DFT results

| crystal | case | functional | remark | E_slab+ads − E_slab − E_ads,free [eV] |
|---|---|---|---|---|
| ZrCl4 adsorbed on the amorphous SiO2 surface carrying 4.1 OH per square nanometre | coverage 0.69 per nm², intact | HSE06-D3//r2SCAN+rVV10 | the same calculation in r2SCAN+rVV10 missed its lab check; distant slab atoms move, so it may depend on the cell's size; one small patch, and a learned potential made the glass; the surface is metastable, as it has a lower form | -1.34 |